First-principles data

DFT (LDA) gives In₃GaAlP₅ (space group R3m, #160) (on the lattice of In3GaAlAs5) a computed band gap Eg of 0.31 eV.

DFT (r2SCAN) predicts that RbAu₂PSe₄ (space group I222, #23) has a computed band gap Eg of 1.43 eV.